First-principles data

compound & symmetry & method & calculated bandgap energy [eV] \\
\hline
Zn$_{3}$Fe$_{2}$Ge & P6$_{3}$/mmc & PBEsol & 0.00 \\